Simulation summary

Compound, Space group, Case, Method, Remark, Result
NiRu3Co4, C222, -, DFT-r2SCAN, -, lowest zone-center optical phonon frequency (negative if imaginary) 108.2 cm^-1
LaCoNiAs2, I-4m2, -3% uniaxial strain along [001], DFT-HSE06, doubtful, lowest zone-center optical phonon frequency (negative if imaginary) 86.40 cm^-1
Ba2Li3Ge, R-3m, on the lattice of Ba2Mg3Ge, DFT-HSE06, -, lowest zone-center optical phonon frequency (negative if imaginary) -60.66 cm^-1
L12 TiAl3, Pm-3m, "+1% uniaxial strain along [110], other dimensions held", DFT-r2SCAN, -, lowest zone-center optical phonon frequency (negative if imaginary) 265.6 cm^-1
Sc3Ni2Zn, P4/mmm, -2.4% biaxial strain in the (100) plane, DFT-r2SCAN, -, lowest zone-center optical phonon frequency (negative if imaginary) 91.55 cm^-1
ZrS3, P2_1/m, -1.5% uniaxial strain along [010], rVV10, -, lowest zone-center optical phonon frequency (negative if imaginary) 76.78 cm^-1
MgSnO3, Pnma, -, MACE-MPA-0 (machine-learned potential), -, lowest zone-center optical phonon frequency (negative if imaginary) -138.1 cm^-1
ScHfTi2N4, P2/m, -, DFT-PBEsol, -, lowest zone-center optical phonon frequency (negative if imaginary) 161.9 cm^-1; electron-phonon interaction constant lambda 0.519; electron mean free path λ (300 K) 5.527 nm